Compound	Space group	Case	Method	Remark	Result
C4K3N4O2Re	P-1	neutral nitrogen antisite on the carbon site (N_C) (site 1 of 2), 28-site supercell	GGA-PBEsol	doubtful: the result may have an error that comes from the set-up or the analysis	maximum local spin moment 0.145 μB
Mo5Ta3	I4mm	(100) face, d_slab = 6.7 Å	r²SCAN+SOC	-	work function 4.68 eV